DFT results

| Crystal | Symmetry | Functional | Remark | Result |
|---|---|---|---|---|
| tetragonal Al₂Cd₃MgNa₂Te₈ | P4̄ | Meep, on r²SCAN with the gap of HSE06 | a lower bound | ER of the wire-grid polarizer (WGP) at 248 nm 66.1 dB |
| Magnéli phase Ti6O11 | P-1 | r²SCAN+U | - | bulk modulus B0 192 GPa |